Calculated properties

c-BN, chromium-for-boron substitution, charge -1, spin 2, about Cs symmetry, nucleus: Cr with 4 N at 1.84 to 1.87 Å, part of the defect and with the most spin
functional: r2SCAN on HSE06 geometries
site spin magnetisation (Voronoi-cell integration): 3.149 electrons

a Si vacancy near the interface of SiO2 on Si(111), 1.5 Å into the Si from interface 2, at a site bonded to 4 Si
functional: DFT-HSE06
remark: one site in one model; the defect moves or rebonds away from this site
net spin polarization N↑ − N↓ in charge state +1: 1 μB
minimum silicon–silicon separation across the vacancy in the +1 charge state: 3.15 Å
Hirshfeld spin population of the most spin-polarized atom, Si, charge state +1: 0.56 μB